Calculated properties

Sr$_2$Sb$_2$O$_2$S$_3$ (#5) by r2SCAN meta-GGA → mass per unit volume 4.52 g/cm3, decomposition energy (negative if stable) 1 meV/atom, cohesive energy per atom 4.29 eV/atom
TiRh$_3$ (#221) by r2SCAN meta-GGA → mass per unit volume 10.62 g/cm3, decomposition energy (negative if stable) -58 meV/atom, cohesive energy per atom 5.92 eV/atom, total density of states (TDOS) at E$_F$ 0.83 per eV per atom [lab value: density 10.51 g/cm³]
Sr$_3$H$_5$ (#193) by r2SCAN meta-GGA → average volume per atom 16.2 Å³ per atom
Na$_2$ZnO$_2$ (#14) by r2SCAN meta-GGA → mass per unit volume 3.55 g/cm3, decomposition energy (negative if stable) 23 meV/atom, cohesive energy per atom 3.38 eV/atom
Hf$_4$B$_2$O (#166) by r2SCAN meta-GGA → E$_f$ -1.21 eV/atom
Tl4VBr6 (Im-3m) by r²SCAN+U+rVV10 → net magnetic moment μ 0.00 μ_B/atom
TlScSe$_2$ (#166) by r²SCAN+rVV10 → average volume per atom 25.6 Å³ per atom
tetragonal magnesium dihydride by r²SCANh → calculated band-gap energy 5.03 eV